DFT results

[r2SCAN + Boltzmann transport with a constant mean free path] Ru3Sn7 (Im-3m), after r2SCAN structural relaxation (remark: this method missed its lab check): ordinary weak-field Hall coefficient at 295 K (negative if electron-like) = 10.9 ×10⁻¹⁰ m³/C